OH-terminated amorphous SiO2 (4.1 OH nm⁻²), band of the rock of CH3 bonded to N (the 3rd highest in wavenumber of 3 such; 2 modes per cell) at the reacting site before the step O-H* + (O)2Hf(C5H5)(NMe2)* → (O)3Hf(C5H5)* + HNMe2 (earlier: HfCp(NMe2)3 binds at O-H and loses NMe2 as HNMe2, then the grafted group loses NMe2 as HNMe2 to another O-H), 1.5 nm² cell / rev-vdW-DF2 (remark: not checked against measurements; one small patch, and a learned potential made the glass) / infrared intensity I⊥ (per cell, field perpendicular to the surface plane) 0.5 km/mol